Simulation summary

the barium copper chromium arsenide BaCuCrAs2 (I-4m2) was studied in DFT-HSE06, where its net magnetic moment μ equals 0.60 μ_B/atom.
the rubidium uranium oxide RbUO3 (Pm-3m) was studied in PBEsol+U, where its net magnetic moment μ equals 0.20 μ_B/atom.
Within DFT-r2SCAN, a (101)-oriented surface of Rh-Co-Ni-Al compound RhCo2Ni2Al5 (P4/mmm) (5.6 Å thick film) is found to have a net magnetic moment μ of 0.26 μ_B/atom.
A two-dimensional crystal of copper molybdenum chloride Cu2MoCl6 (R3) (number of layers: 2) was studied in HSE06+D3(BJ), where its net magnetic moment μ equals 0.22 μ_B/atom.
A (100)-oriented surface of Ni-Mn-Ga compound Ni2MnGa (I4/mmm) (5.6 Å thick film) was studied in WC, where its net magnetic moment μ equals 1.08 μ_B/atom.
A two-dimensional crystal of iron gallium sulfide Fe2Ga2S5 (P63/mmc) (thickness 1 layer) was studied in rVV10 (remark: not the ground state), where its net magnetic moment μ equals 0.73 μ_B/atom.
EuAgSeF (P4/nmm) was studied in DFT-HSE06, where its net magnetic moment μ equals 1.75 μ_B/atom.
Rb2RuCl4Br2(100) surface (I4/mmm) (14.2 Å thick film) was studied in DFT-PBEsol, where its net magnetic moment μ equals 0.22 μ_B/atom.
Within DFT-HSE06, a (110) surface slab of Ir-Ni-Cu-Al compound IrNiCuAl (ca. 8 Å thick, outermost aluminum exchanged for cobalt) is found to have a net magnetic moment μ of 0.57 μ_B/atom.
Ta2MnOs (P4/mmm) was studied in DFT-r2SCAN, where its net magnetic moment μ equals 0.00 μ_B/atom.
Within HISS, the (11-20) surface of Co3Al4 (R3m) (4.1 Å film) is found to have a net magnetic moment μ of 0.78 μ_B/atom.
Within r²SCAN+rVV10, L12 CrNi3 (Pm-3m) is found to have a net magnetic moment μ of 0.55 μ_B/atom.
Within DFT-HSE06, the Mn-Pt-Ni compound MnPtNi4 (P2/m) is found to have a net magnetic moment μ of 1.32 μ_B/atom.
Within DFT-r2SCAN, a (110)-oriented surface of Co-Ni-Cu compound CoNiCu (P4mm) (5.2 Å thick film) is found to have a net magnetic moment μ of 0.88 μ_B/atom.
Within N12, a (110)-oriented surface of Co-V compound CoV (Pm-3m) (12.1 Å thick film) is found to have a net magnetic moment μ of 0.64 μ_B/atom.
Within DFT-r2SCAN, the (11-20) surface of Mn4AuC2As (P-6m2) (4.4 Å film) is found to have a net magnetic moment μ of 1.46 μ_B/atom.
Within DFT-r2SCAN, a (010)-oriented surface of strontium iron niobium oxide Sr2FeNbO6 (P21/c) (8.3 Å thick film) (remark: not the ground state) is found to have a net magnetic moment μ of 0.50 μ_B/atom.
Within DFT-HSE06, the (11-20) surface of Ru2CoCu (P-6m2) (7.8 Å film) is found to have a net magnetic moment μ of 1.24 μ_B/atom.
Within DFT-r2SCAN, a (101)-oriented surface of Fe-Ir-Zn compound Fe2Ir3Zn (P4/mmm) (7.8 Å thick film) is found to have a net magnetic moment μ of 1.15 μ_B/atom.
A (101)-oriented surface of Cr-Co-Ga compound CrCo5Ga4 (P4/mmm) (8.3 Å thick film) was studied in optPBE-vdW, where its net magnetic moment μ equals 0.41 μ_B/atom.
Within DFT-PBEsol, a (001) surface slab of silver tin manganese telluride AgSnMnTe3 (approximately 9 Å thick, indexed in the ordered unit cell, with S on the outermost Te sites) is found to have a net magnetic moment μ of 0.67 μ_B/atom.
the hafnium manganese germanide Hf2Mn3Ge4 (Fmmm) was studied in DFT (LDA), where its net magnetic moment μ equals 0.52 μ_B/atom.
A two-dimensional crystal of Hf2VS4Te2 (C2/m) (thickness 1 layer) was studied in HISS, where its net magnetic moment μ equals 0.21 μ_B/atom.
A two-dimensional crystal of titanium vanadium selenide Ti2VSe6 (C2/m) (number of layers: 2) was studied in mBEEF, where its net magnetic moment μ equals 0.16 μ_B/atom.